We ran rev-vdW-DF2//r2SCAN+rVV10 on the etch step F2(g) → 2 F (near the surface, with no covalent bond to it), with none of the surface's bonds parted, where those two aren't free atoms, but lie 1.9 Å apart as the molecule's anion (the first reaction of F2 near the C-C dimer bond of (*C)2(*CH)CH) on diamond(100)-2×1 with two H per surface dimer, one on each atom (1.01 nm² cell) (remark: not checked against measurements; the gas has taken charge in one state, which semilocal DFT tends to put too low) and found that its ΔE$_{rxn}$ (separated reactants → product) is -0.44 eV.